Simulation summary

Crystal; Symmetry; System; Method; Remark; Result
InGaZnO4 (amorphous, quench rate = 3 K/ps); -; "O atom (bonded to 1 In, 1 Ga and 1 Zn; 3.91 Å from the defect) at an O vacancy holding one H (charge -1; as H on metal; the missing O was bonded to 2 Ga and 2 Zn; nearest metals Ga at 1.6 Å, Zn at 1.7 Å, Zn at 2.0 Å, Ga at 2.5 Å and Zn at 3.4 Å)"; r²SCAN; "such values missed their lab check; a learned potential made the glass; it may ionize in a larger cell; metals trap two of the electrons, and in HSE06 such forms are almost never as stable as charge +1"; "electric quadrupole coupling constant C_Q of the O-17 nucleus 4.92 MHz; electric-field-gradient (EFG) asymmetry η 0.66"
hydroxylated α-Al2O3 (0001) facet with bridge-bonded OH at a surface concentration of 15.3/nm²; -; "N atom (in NH; bonded to H, and to O of the surface; donating an H bond to O) of reacted atomic N (turned into NH (with H from the slab, on O)), adsorbate coverage of 0.73 per nm²"; HSE06 ΔSCF on r2SCAN+rVV10 geometries; "not checked against measurements; other products may be lower; less sure, as electrons probably drifted into a level that the hole pulls down; about the mean of a spin-split line"; ΔBE(N 1s) vs. gas-phase NH3 (reference N bonded to 3 H) -1.57 eV
fluorinated (-111)-oriented surface of monoclinic-phase HfO2 with fluorine at 18.3 atoms per square nanometre; -; one impact of a neutral 75 eV Ar atom, 0° incidence, targeted 0.1 Å from the highest atom, which is F, passing 0.08 Å from F 1.8 Å over the top and 0.69 Å from Hf level with the top, 0 K slab, z positive into the surface from the host's highest atom; r2SCAN molecular dynamics; one trajectory, not a mean; "projectile depth d(t = 0.7 fs) -5.00 Å; projectile depth d(t = 4.1 fs) -4.35 Å; projectile depth d(t = 7.5 fs) -3.70 Å; projectile depth d(t = 11.1 fs) -3.06 Å; projectile depth d(t = 14.6 fs) -2.56 Å; projectile depth d(t = 16.5 fs) -2.37 Å"
bulk CdF2; Fm-3m; etch reaction CdF2(s) + 2 HCl(g) → CdCl2(g) + 2 HF(g); ωB97M-V//r2SCAN+rVV10; only r2SCAN+rVV10 has a lab check's verdict; overall reaction energy, normalised to the number of atoms removed 1.47 eV